Calculated properties

## C14H20CuF12N2O2 (No. 13), at 1.5 GPa
DD-RSH-CAM results
calculated band gap: 9.31 eV

## Pb3GeS2Se2 (No. 65)
TASK results
median energy of the optical transitions: 3.443 eV

## TaNbCN (No. 166)
LDA results
density of states within about 0.2 eV of the Fermi level: 0.279 states/eV per atom

## CsNa2As (No. 160)
AM05 results
energy relative to the Pmmn structure: 29.55 meV/atom

## Ga2Al2NAs3 (No. 156)
r2SCAN results
density: 4.626 g/cm³
mean distance to the nearest neighbour: 2.234 Å
lattice constant a: 3.801 Å
lattice constant c: 12.40 Å
mean distance from the N site to its 4 nearest neighbours: 2.142 Å

## TiCo5 (No. 8)
EAM (force field) results
shear modulus (Hill average): 49.70 GPa
Young's modulus (Hill average): 135.5 GPa
Poisson's ratio (Hill average): 0.363
longitudinal speed of sound in a polycrystal: 5.443 km/s
transverse speed of sound in a polycrystal: 2.521 km/s
elastic Debye temperature: 368.0 K

## Fe5PtPd3Ni (No. 99)
EAM (force field) results
bulk modulus: 174 GPa

## KMnBr6 (No. 148)
PET-OMat-S (machine-learned potential) results
remark: without LO-TO splitting
top optical phonon: 235 cm⁻¹

## Nb2WReS8 (No. 6)
PET-OMat-S (machine-learned potential) results
remark: doubtful: it includes the strain energy of another functional's geometry
energy of formation: -0.88 eV per atom

## Pt2In (No. 194)
PBEsol results
volume: 16.6 Å³ per atom

## Cu2CdSiS2Se2 (No. 5)
HSE06 results
volume: 21.0 Å³ per atom

## Si7C5Ge2 (No. 160), at 1 GPa
r2SCAN results
density of states within about 0.4 eV of the Fermi level: 0.164 states/eV per atom